First-principles data

When the reaction O-[C4H12NSi]* + Ru(EtCp)(NC4H4) → O-Ru(NC4H4)* + [C4H12NSi]EtCp (Ru(EtCp)(NC4H4) = (ethylcyclopentadienyl)(pyrrolyl)ruthenium) at a full inhibitor layer of bis(dimethylamino)dimethylsilane (bound by SiMe2(NMe2)2 + H* → SiC4H12N* + C2H7N; 2.1 per nm²), less one molecule per cell, on a-SiO2 with a surface OH coverage of 4.1 per nm² (10 Pa gas pressure, 1.45 nm² cell) is calculated with transition-state theory on rev-vdW-DF2//r2SCAN+rVV10 (remark: not checked against measurements; from a constrained structure, not a true saddle; one patch of a glass that a learned potential made; the final products' energy is unknown; the reference layer relaxed to a lower form; the slab has a lower form; with estimated vibrations), the log10 of the net rate per site in s⁻¹, ignoring competing reactions (150 °C) is -49.2, the log10 of the net rate per site in s⁻¹, ignoring competing reactions (250 °C) is -40.2 and the log10 of the net rate per site in s⁻¹, ignoring competing reactions (350 °C) is -34.1.
We ran transition-state theory on r2SCAN+rVV10 on the reaction EtSH → SEt* + H* (by S-H scission, on the surface's metal atoms; EtSH = ethanethiol) on bare TiN(100) surface (10 Pa gas pressure, 1.16 nm² cell) (remark: this method missed its lab check on sticking probabilities; a structure isn't fully relaxed; assumes that the H is carried off) and found that its log10 of the net rate per site in s⁻¹, ignoring competing reactions (150 °C) is 4.1, its log10 of the net rate per site in s⁻¹, ignoring competing reactions (250 °C) is 3.5, its log10 of the net rate per site in s⁻¹, ignoring competing reactions (350 °C) is 3.1 and its log10 of the net rate per site in s⁻¹, ignoring competing reactions (450 °C) is 2.9.
We ran transition-state theory on HSE06-D3(BJ)//r2SCAN+rVV10 on the reaction [C6H3N3]H* + RuO4 → [C6H3N3]ORuO2(OH)* at a full inhibitor layer of benzotriazole (bound by benzotriazole + NH2* → C6H4N3* + NH3; 3.4 per nm²) on a-Si3N4 with an areal density of 4.3 per nm² for NH2 and 4.3 per nm² for NH (10 Pa gas pressure, 1.16 nm² cell) (remark: not checked against measurements; its edge-sharing tetrahedra may be unusually reactive; one patch of a glass that a learned potential made; the slab has a lower form; with estimated vibrations) and found that its log10 of the net rate per site in s⁻¹, ignoring competing reactions (150 °C) is -2.3, its log10 of the net rate per site in s⁻¹, ignoring competing reactions (250 °C) is -1.8 and its log10 of the net rate per site in s⁻¹, ignoring competing reactions (350 °C) is -1.4.
We ran transition-state theory on HSE06-D3(BJ)//r2SCAN+rVV10 on the reaction C3H9OSi* + H2O → C3H10OSi + OH* at a full inhibitor layer of chlorotrimethylsilane (bound by SiMe3Cl + H* → SiC3H9* + HCl; 2.5 per nm²) on a-HfO2 with a surface OH coverage of 6.7 per nm² (10 Pa gas pressure, 1.19 nm² cell) (remark: r2SCAN+rVV10 missed its lab check on layers' densities and losses; one patch of a glass that a learned potential made) and found that its log10 of the net rate per site in s⁻¹, ignoring competing reactions (150 °C) is -1.7, its log10 of the net rate per site in s⁻¹, ignoring competing reactions (250 °C) is -1.3, its log10 of the net rate per site in s⁻¹, ignoring competing reactions (350 °C) is -1.0 and its log10 of the net rate per site in s⁻¹, ignoring competing reactions (450 °C) is -0.8.
We ran transition-state theory on rev-vdW-DF2//r2SCAN+rVV10 on the reaction C2H3O2* + H* → AcOH at a full inhibitor layer of acetic acid (bound by AcOH + OH* → C2H3O2* + H2O; 3.4 per nm²) on amorphous WO3 surface bearing 4.1 OH groups per square nanometer, a model of the native oxide on W metal (A = 1.46 nm² per cell) (remark: r2SCAN+rVV10 missed its lab check on layers' densities and losses; a higher saddle may lie on the way; one patch of a glass that a learned potential made; the loss may only thin the layer) and found that its log10 of the net rate per site in s⁻¹, ignoring competing reactions (150 °C) is 2.8, its log10 of the net rate per site in s⁻¹, ignoring competing reactions (250 °C) is 5.4, its log10 of the net rate per site in s⁻¹, ignoring competing reactions (350 °C) is 6.7 and its log10 of the net rate per site in s⁻¹, ignoring competing reactions (450 °C) is 7.5.
When the reaction Hf(NEtMe)4 → C12H31HfN4* + H* (by C-H scission, on the surface's metal atoms; Hf(NEtMe)4 = tetrakis(ethylmethylamido)hafnium) on tungsten (110) surface with an ordered (2×1) oxygen adlayer in three-fold hollows at half-monolayer coverage (10 Pa gas pressure, 1.13 nm² cell) is calculated with transition-state theory on optB88-vdW//r2SCAN+rVV10 (remark: r2SCAN+rVV10 missed its lab check on sticking probabilities; assumes that the H is carried off; crowded by its periodic images; with estimated vibrations), the log10 of the net rate per site in s⁻¹, ignoring competing reactions (150 °C) is 4.1, the log10 of the net rate per site in s⁻¹, ignoring competing reactions (250 °C) is 4.1, the log10 of the net rate per site in s⁻¹, ignoring competing reactions (350 °C) is 4.0 and the log10 of the net rate per site in s⁻¹, ignoring competing reactions (450 °C) is 4.0.
When the reaction OH* + MeSO3H → O3SMe* + H2O (MeSO3H = methanesulfonic acid) on amorphous Al2O3 with 7.2 OH per nm² (1.11 nm² cell, gas at 10 Pa) is calculated with transition-state theory on rev-vdW-DF2//r2SCAN+rVV10 (remark: this method missed its lab check on sticking probabilities; an upper limit; no saddle was found; one patch of a glass that a learned potential made; the slab has a lower form; with estimated vibrations), the log10 of the net rate per site in s⁻¹, ignoring competing reactions (150 °C) is 4.2, the log10 of the net rate per site in s⁻¹, ignoring competing reactions (250 °C) is 4.0, the log10 of the net rate per site in s⁻¹, ignoring competing reactions (350 °C) is 3.7 and the log10 of the net rate per site in s⁻¹, ignoring competing reactions (450 °C) is 3.5.
We ran transition-state theory on r2SCAN+rVV10 on the reaction MoO2Cl2 → MoO2Cl2* (between the inhibitors) at a full inhibitor layer of pivalic acid (bound by tBuCOOH → C5H9O* + O* + ½ H2; 2.6 per nm²) on bare Mo(110) surface (10 Pa gas pressure, 1.54 nm² cell) (remark: not checked against measurements; from a constrained structure, not a true saddle; the inhibitors move aside, over an unknown barrier; the top may be a constrained point on the way into the layer; with estimated vibrations) and found that its log10 of the net rate per site in s⁻¹, ignoring competing reactions (250 °C) is -0.2, its log10 of the net rate per site in s⁻¹, ignoring competing reactions (400 °C) is -0.2 and its log10 of the net rate per site in s⁻¹, ignoring competing reactions (550 °C) is -0.2.
We ran transition-state theory on optB88-vdW//r2SCAN+rVV10 on the reaction HfCp2Cl2 → Hf(C5H5)2Cl* + Cl* (HfCp2Cl2 = dichlorobis(cyclopentadienyl)hafnium) at a full inhibitor layer of aniline (bound by aniline → C6H6N* + ½ H2; 5.4 per nm²), less one molecule per cell, on bare Cu(111) surface (10 Pa gas pressure, 1.48 nm² cell) (remark: not checked against measurements; a product has no bond to the surface, and might desorb; a surface atom is drawn up, over an unknown barrier; from a constrained structure, not a true saddle; the product can fall back, so it assumes a further step that takes 1 s; with estimated vibrations) and found that its log10 of the net rate per site in s⁻¹, ignoring competing reactions (150 °C) is -30.3, its log10 of the net rate per site in s⁻¹, ignoring competing reactions (250 °C) is -27.1 and its log10 of the net rate per site in s⁻¹, ignoring competing reactions (350 °C) is -24.9.
When the reaction O-H* + RuCpEt(CO)2 → O-RuEt(CO)2* + CpH (RuCpEt(CO)2 = dicarbonyl(cyclopentadienyl)(ethyl)ruthenium) on a-Ta2O5 with a surface OH coverage of 4.7 per nm² (10 Pa gas pressure, 1.27 nm² cell) is calculated with transition-state theory on optB88-vdW//r2SCAN+rVV10 (remark: r2SCAN+rVV10 missed its lab check on sticking probabilities; one patch of a glass that a learned potential made; the slab has a lower form; with estimated vibrations), the log10 of the net rate per site in s⁻¹, ignoring competing reactions (150 °C) is -5.6, the log10 of the net rate per site in s⁻¹, ignoring competing reactions (250 °C) is -4.0, the log10 of the net rate per site in s⁻¹, ignoring competing reactions (350 °C) is -3.1 and the log10 of the net rate per site in s⁻¹, ignoring competing reactions (450 °C) is -2.6.
We ran transition-state theory on r2SCAN+rVV10 on the reaction Cl* + Si2H6 → SiH3* + SiH3Cl on 2×1-reconstructed Si(100) with both atoms of each dimer terminated by one Cl apiece (10 Pa gas pressure, 1.18 nm² cell) (remark: this method missed its lab check on sticking probabilities; a higher saddle may lie on the way; a lower, reacted state exists; the saddle covers only part of the step; with estimated vibrations) and found that its log10 of the net rate per site in s⁻¹, ignoring competing reactions (150 °C) is -25.7, its log10 of the net rate per site in s⁻¹, ignoring competing reactions (250 °C) is -20.7, its log10 of the net rate per site in s⁻¹, ignoring competing reactions (350 °C) is -17.3 and its log10 of the net rate per site in s⁻¹, ignoring competing reactions (450 °C) is -14.8.
We ran transition-state theory on optB88-vdW//r2SCAN+rVV10 on the reaction MoCl5 → MoCl4* + Cl* at a full inhibitor layer of pyridine (bound by pyridine → pyridine*; 2.5 per nm²) on bare Ru(0001) surface (10 Pa gas pressure, 1.57 nm² cell) (remark: not checked against measurements; includes a rearrangement of the surface; the inhibitors move aside, over an unknown barrier; with estimated vibrations) and found that its log10 of the net rate per site in s⁻¹, ignoring competing reactions (250 °C) is 4.1, its log10 of the net rate per site in s⁻¹, ignoring competing reactions (400 °C) is 4.1 and its log10 of the net rate per site in s⁻¹, ignoring competing reactions (550 °C) is 4.0.
When the reaction C4H9S* → C4H8 + S* + H* at a full inhibitor layer of butanethiol (bound by BuSH + OH* → C4H9S* + H2O; 3.0 per nm²) on hydroxylated m-ZrO2(-111) with 4.5 × 10¹⁴ bridging OH/cm² (A = 1.33 nm² per cell) is calculated with transition-state theory on optB88-vdW//r2SCAN+rVV10 (remark: r2SCAN+rVV10 missed its lab check on layers' densities and losses; the loss may only thin the layer; with estimated vibrations), the log10 of the net rate per site in s⁻¹, ignoring competing reactions (150 °C) is -12.9, the log10 of the net rate per site in s⁻¹, ignoring competing reactions (250 °C) is -7.9, the log10 of the net rate per site in s⁻¹, ignoring competing reactions (350 °C) is -4.5 and the log10 of the net rate per site in s⁻¹, ignoring competing reactions (450 °C) is -2.1.